Compound  Space group  Method  Remark  Energy of mixing from FeNi3 and FePt3 in the Pm-3m structure [meV/atom]
FeNiPt2  P4/mmm, tetragonal  BLYP  doubtful: it includes the strain energy of another functional's geometry  -50.59